Simulation summary

[r2SCAN on r2SCAN+rVV10 geometries] amorphous SiO2 with 4.1 OH per nm², adsorbed product of the step O-H* + O-AlMe2* → (O)2AlMe* + CH4 (earlier: AlMe3 monomer binds at O-H and loses Me as CH4), coverage 0.69 per nm² (remark: one small patch, and a learned potential made the glass; the surface is metastable, as it has a lower form; the product may have lower forms): adsorbate-induced vacuum level shift relative to the adsorbate-free surface = -0.32 eV